Calculations on SnAl₅W₂Hf₄ (P2/m) (far pair) with r²SCAN yield a shortest Sn–Sn distance of 5.264 angstrom.

Calculations on Pd₇SnTe₈ (Cm) (far pair) with r²SCAN yield a shortest Sn–Sn distance of 5.272 angstrom.

With HSE, we obtain for SnSc₇O₁₂ (P1) (close pair) a shortest Sn–Sn distance of 3.401 angstrom.